DFT results

## ordered PbS0.5Se0.25Te0.25 [R3m, No. 160]
PET-OMAD-S (machine-learned potential) results
remark: without LO-TO splitting
highest Γ-point phonon frequency: 206 cm^-1

## ordered PtGe0.5Si0.5(100) slab [Pmn2_1, No. 31], 3.6 Å thin film
LDA results
surface energy σ: 1.23 J m⁻²

## corundum-type chromium sesquioxide, neutral Li_i, oxygen-rich, 40 atoms/cell
r²SCAN results
remark: doubtful: it includes the strain energy of another functional's geometry
defect formation energy: 0.42 eV

## ordered Ge0.5Si0.5O2 [C222_1, No. 20], N_O (site 2 of 2), 1-in-16 replacement
PBE results
substitution energy E_sub: 4.91 eV

## ordered TaW0.5Mo0.5Si4 [Cmm2, No. 35], Nb_Ta (site 1 of 2), doped with 25% niobium
PBEsol results
electronic density of states near the Fermi level (within about 0.4 eV): 0.248 states/eV per atom

## ordered Ga0.5Al0.5N [P-4m2, No. 115]
SevenNet-0 (machine-learned potential) results
V/N: 11.2 Å3/atom

## lithium nickel vanadate [Cmcm, No. 63], Pb_Li, 1-in-4 replacement
vdW-DF-C09 results
net spin magnetisation per cell: 7 Bohr magnetons
maximum site-projected spin moment: 1.433 Bohr magnetons

## chalcopyrite AgInSe2 [I-42d], (110) surface, 8.6 Å film
r²SCAN results
electron affinity (EA): 4.46 eV

## InGa2AlP4 [Cm], (010) surface, 7.8 Å film
HSE06@PBE results
ionization energy: 5.95 eV

## rubidium(I) oxide(10-11) slab [R-3m, No. 166], 10.9 Å thin film
PBE results
surface energy σ: 0.16 J m⁻²

## Ag2Ga [P-62m], Sn substituting for Ga (site 1 of 2), 1 in 9
LDA results
electronic density of states near the Fermi level (within about 0.4 eV): 0.304 states/eV per atom

## Ag2PdSn [Pmmn], (100) surface, 4.6 Å film
PBE results
electron work function: 4.29 eV

## NiAl3 [Cmmm], Cd substituting for Al (next to 10 Al and 2 Ni), 1 in 24
LDA results
electronic density of states near the Fermi level (within about 0.4 eV): 0.429 states/eV per atom

## Mg2TiSiO6 [R3, No. 146], neutral Mg_Ti, pure-element reservoirs, 40-atom supercell
MACE-MPA-0 (machine-learned potential) results
defect formation energy: 5.34 eV

## ordered Zr0.5Ti0.5Ge [Pmma, No. 51]
PBEsol results
unit-cell parameter a: 7.602 Å
b lattice parameter: 3.812 Å
c lattice constant: 4.728 Å

## NbSi2 [P3212], neutral Nb vacancy, 27-atom cell, Nb-rich
rev-vdW-DF2 results
remark: doubtful: it includes the strain energy of another functional's geometry
defect formation energy: 3.77 eV

## CuAl7 [C2/m, No. 12], neutral V_Al (site 3 of 4), calculated in a cell of 24 atoms
r²SCAN results
average outward relaxation of the first-neighbor shell around the defect: -0.032 Å
maximum change in position of a host atom: 0.214 Å

## Bi4Sb2Se3Te6 [Cm, No. 8], 2D sheet, 1-layer
PBE+D3(BJ) results
mean nearest-neighbor separation: 2.986 Å
vertical distance between the top and bottom atoms: 7.377 Å
unit-cell parameter a: 4.236 Å
b lattice parameter: 22.07 Å

## BaAl2Te4 [I422], (100) surface, 4.2 Å film
HSE06 results
electron affinity (EA): 2.89 eV

## YNbO4 [P2/c], (001) surface, 5.3 Å film
PBEsol results
electron affinity (EA): 3.17 eV

## HfSiSe [P4/nmm], (100) surface, 3.6 Å film
PBE results
surface energy σ: 1.24 J m⁻²

## Ni [Fm-3m], (111) surface, 17.8 Å film
MACE-MPA-0 (machine-learned potential) results
surface energy σ: 2.61 J m⁻²
lab value: Ni (Fm-3m): mean surface energy = 1.86 J/m² (in ultra high vacuum or helium)

## LuBiV2O8 [I-4, No. 82]
PBE results
remark: doubtful: it includes the strain energy of another functional's geometry
formation enthalpy: -2.38 eV/atom

## indium(II) telluride [P6_3/mmc, No. 194], 2D sheet, 1-layer
HSE06 results
electron affinity (EA): 3.54 eV